r²SCAN run on Na3Sc2AlSb3H3 [No. 146] (remark: without LO-TO splitting) finished: highest-frequency Γ mode without LO–TO splitting = 1503 cm⁻¹
PET-OMat-S (machine-learned potential) run on Ir4Co [No. 166] (remark: without LO-TO splitting) finished: highest-frequency Γ mode without LO–TO splitting = 256 cm⁻¹
SevenNet-l3i5 (machine-learned potential) run on Sc2Cd [No. 194] (remark: without LO-TO splitting) finished: highest-frequency Γ mode without LO–TO splitting = 191 cm⁻¹
r2SCAN+D3(BJ) run on 1T-ZrTe2 [P-3m1], +1.5% uniaxial strain along [1-100] (remark: without LO-TO splitting) finished: highest-frequency Γ mode without LO–TO splitting = 215 cm⁻¹